Ga-doped anatase TiO$_{2}$ with 2 Ga substituting for Ti and 1 oxygen vacancy per 16 formula units, lowest arrangement found, stress-free, space group P2/m, the ideal anatase cell's axes a ≤ b, single domain at 0 K and fixed strain | PBEsol (remark: the same calculation in r2SCAN+rVV10 missed its lab check) | ⟨ε$_{s}$⟩: 40.3 | a-axis static dielectric constant: 41.1 | total (electronic + ionic) dielectric constant along b: 55.9 | static dielectric constant along c: 23.7
clean Ru(0001), ordered monolayer of the alcohol C8H18O (R-OH → RO* + ½ H2, R = octyl), 5.29 molecules per nm², 1 per cell | BEEF-vdW on rev-vdW-DF2 geometries (remark: this kind of calculation missed its lab check; such changes were mostly too negative) | WF shift vs. uncoated substrate: -2.02 eV
isolated copper adatom on a two-layer pseudomorphic copper film on the (111) surface of iridium | RPBE (remark: not checked against measurements; the added element's arrangement is assumed) | hopping diffusion barrier E$_{hop}$ along the lowest-barrier direction: 0.058 eV | E$_{a}$ for exchange with a surface atom: 0.786 eV
neutral H atom interacting with a neutral Os atom in vacuum, lowest electronic state found, head-on collision, by centre-of-mass energy | scalar-relativistic MP2 (remark: not checked against measurements) | distance of closest approach at 300 eV: 0.3717 Å | distance of closest approach at 1000 eV: 0.2237 Å
[CrCl(OH)(H$_{2}$O)$_{4}$]+ in water, octahedral, quartet | ωB97M-V/SMD//B3LYP-D4 with no outer waters | WBI of the Cr-Cl bond: 0.58 | WBI of the Cr–O(hydroxide) bond: 0.69 | smallest Cr–O(water) Wiberg bond index (WBI): 0.24 | greatest Cr–O$_{w}$ Wiberg index among the water ligands: 0.32
4H-silicon carbide (space group #186), interstitial boron atom, 4H polytype, charge 0, spin 1/2, about Cs symmetry, nucleus: Si with 4 C at 1.86 to 1.90 Å, 4.38 Å from the atom with the most spin, mean of 2 alike | r2SCAN on HSE06 geometries (remark: this charge is never the stable one) | N↑ − N↓ in the atom's Voronoi cell: 0.009 electrons
removal of one bromine atom from an isolated FeBr(CO)$_{3}$ molecule to leave Fe(CO)$_{3}$ | B2GP-PLYP-D3(BJ)//ωB97X-D3(BJ) (remark: not checked against measurements; a ground state's spin is unsure; spin-contaminated) | BDE at 0 K: 3.09 eV
HCl-modified β-Ga$_{2}$O$_{3}$(010) (4.4 HCl nm⁻² adsorbed, hydroxylated starting surface with terminal/bridging OH = 5.8/5.8 nm⁻²), removal of one surface atom as H2O(g), 1.37 nm² cell | r2SCAN+rVV10 (remark: not checked against measurements; an upper bound) | removal energy of the most easily removed site found, with surface species providing any ligands: 0.70 eV